## aqueous [Ru(NH3)(H2O)5]²⁺, octahedral, singlet
B3LYP-D4/C-PCM with no outer waters results
distance from the most positive H to its bonded O atom: 0.972 Å
E_ZPE: 433.3 kJ/mol
Ru coordination number: 6